When Al₃GaGe₂O₁₀ in Cm, #8 is calculated with DFT (PBEsol), the ΔH_mix relative to Ga₂GeO₅ (Cmcm) and Al₂GeO₅ (Cmcm) is 4.682 meV/atom. When AlGa₃Ge₂O₁₀ in Cm, #8 is calculated with DFT (r2SCAN), the ΔH_mix relative to Ga₂GeO₅ (Cmcm) and Al₂GeO₅ (Cmcm) is 5.23 meV/atom.